First-principles data

Compound; System; Method; Remark; Result
dissociation step *CH2NH2 → *CH2 + *NH2 on the (10-15) facet of Ru; -; rev-vdW-DF2; not checked against measurements; reaction energy with each species adsorbed separately -0.62 eV
clean Mo(110) surface; "reaction Mo(MeCp)(CO)2(NO) → O* + C8H7MoNO2* (Mo(MeCp)(CO)2(NO) = dicarbonyl(methylcyclopentadienyl)(nitrosyl)molybdenum) at a full inhibitor layer of (dimethylamino)trimethylsilane (bound by SiMe3(NMe2) → SiC5H14N* + ½ H2; 2.0 per nm²), 1.54 nm² surface unit cell"; r2SCAN+rVV10; "not checked against measurements; the inhibitors move aside, over an unknown barrier"; reaction energy before product desorption, relative to the separated reactants -7.21 eV